- TiSi₂ (Strukturbericht C54), (131) twin boundary, Ta on Ti site, Ti replaced by the solute 1.0 Å from the plane of the boundary, one solute every 0.73 nm², axes a, b, c in order of increasing length: r²SCAN (remark: not checked against measurements) impurity segregation energy with respect to a substitutional lattice site in bulk TiSi₂ (negative if bound) 0.26 eV